1. YSc2Pd3 (P4/mmm), +1.6% biaxial strain in the (001) plane, other dimensions held: r2SCAN meta-GGA (remark: doubtful) energy difference ΔE with respect to the unstrained lattice 7.301 meV per atom
2. Ti3NbN (Pm-3m, #221): DFT (PBEsol) bulk modulus B 185 GPa
3. Fe13Ge3 (Pm-3m, #221), biaxially strained by +1.5% in the (001) plane, cell otherwise fixed: DFT (PBEsol) density of electronic states g(E) within roughly 0.4 eV on either side of the Fermi level 0.944 states/eV per atom, spin polarization P close to the Fermi level -11.21 %, largest local magnetic moment (spin contribution) 2.506 Bohr magnetons, energy difference ΔE with respect to the unstrained lattice 5.877 meV per atom, average in-plane stress (tensile positive) 5.547 GPa
4. MgSnZn4O6 (P3, #143): DFT (PBEsol) density ρ 5.378 g/cm^3, average nearest-neighbor distance 1.993 Å, cell length a 5.723 Å, unit-cell edge length c 5.448 Å, average of the 4 shortest interatomic distances from the Sn site 2.202 Å
5. TaCu (P4/mmm, #123): r2SCAN meta-GGA (remark: doubtful) mean Fermi speed 4.818 10⁵ m/s
6. ZrMo2Se8 (P-3m1): rev-vdW-DF2 E_f -0.3 eV/atom
7. Nb6Cr (C2/m, #12): r2SCAN meta-GGA cell length a 10.23 Å, unit cell dimension b 3.232 Å, unit-cell edge length c 7.317 Å, density ρ 8.480 g/cm^3, average nearest-neighbor distance 2.726 Å, interaxial angle β in the conventional cell 99.30 deg
8. La2Sc3Ga2N7 (I4mm): DFT (PBEsol) volume 13 Å^3/atom